Calculations on a (100)-oriented surface of CdHg2ZnS4 in I-42m, #121 (11.5 Å film) with HISS+SOC yield a computed minimum direct band gap of 2.260 eV.
Calculations on a (10-10) film of VAl5 (about 13 Å thick ({11-20} on the underlying hexagonal axes)) with r2SCAN (remark: doubtful) yield a workfunction of 3.87 eV.
Calculations on the V_{Zn}^0 defect in Zn2In3AlO8 in R-3m, #166 (28-atom cell) with r²SCAN+D4 yield a net magnetic moment of the simulation cell (spin only) of 2 Bohr magnetons and a largest local spin magnetic moment μ_spin of 0.570 Bohr magnetons.
Calculations on ordered Zn0.75Cd0.25Se in Amm2, #38 with PBEsol yield a median optical transition energy of 4.924 eV and an enthalpy of mixing ΔH_mix from the P42/mnm end members ZnSe and CdSe of 13.09 meV atom⁻¹.
Calculations on the Sr_{Ca} defect in BaCaAg2Zn2 in C2/m, #12 (1 in 4) with r2SCAN yield a cell length a of 8.051 Å, a b-axis lattice constant of 4.630 Å, a unit cell dimension c of 8.393 Å, a mean dopant-site bond length (CN = 12) of 3.249 Å and a change in cell volume per atom of 2.686 %.
Calculations on the Sn_{Mg} defect in MgRhSb in F-43m, #216 (1 in 8) with optB88-vdW (remark: doubtful: it includes the strain energy of another functional's geometry) yield a substitutional energy of 0.53 eV.
Calculations on a (110)-oriented surface of Ba4SbBr5 in C2/m, #12 (9.5 Å film) with r2SCAN yield an electron affinity of 2.15 eV.
Calculations on Zr2PtS6 in P-3m1, #164 with HSE06+D3(BJ) yield a computed width of the largest electronic gap close to EF of 1.215 eV and a computed gap between the highest occupied and lowest unoccupied levels of 1.215 eV.
With r2SCAN, we obtain for Co2Pt2Ni7 in C2/m, #12 a cell length a of 7.925 Å, a b-axis lattice constant of 3.607 Å, a unit cell dimension c of 9.239 Å, a theoretical density of 12.01 g/cm^3, a mean NN distance of 2.446 Å and a lattice parameter β (conventional cell) of 105.8 deg.
Calculations on K4CuAgSb2 in C2/m, #12 with r2SCAN yield a heat of formation of -0.46 eV/atom.
Calculations on a neutral Fe vacancy (site 1 of 2) in UFe8Al4 in C2/m (26-atom cell, from the pure elements) with r2SCAN (remark: doubtful: it includes the strain energy of another functional's geometry) yield a ΔEf of 2.02 eV.
With LDA, we obtain for a neutral Zr-on-Sn antisite (site 1 of 4) in ZrMn6AlSn5 in P-6m2 (39-atom cell) a mean density of states in a window of roughly ±0.4 eV centred on EF of 0.844 states/eV per atom, a spin polarization around the Fermi energy of 10.86 % and a largest local spin magnetic moment μ_spin of 2.040 Bohr magnetons.
With HSE06, we obtain for a (100)-oriented surface of Y5PdTe4 in I4/m, #87 (9.5 Å film) (remark: doubtful) a mean density of states in a window of roughly ±0.2 eV centred on EF of 0.556 states/eV per atom.
Calculations on Sc6MgZnO2 in Fm-3m with SevenNet-l3i5 (machine-learned potential) yield a V/N of 17.5 Å³ per atom.
With PBEsol, we obtain for SrPd2SiAs in I4mm, #107 a mean density of states in a window of roughly ±0.4 eV centred on EF of 0.496 states/eV per atom.
With PET-OMat-S (machine-learned potential), we obtain for a (010)-oriented surface of Ni2CuAl4 in Amm2, #38 (4.1 Å film) a surface energy σ of 1.80 J/m^2.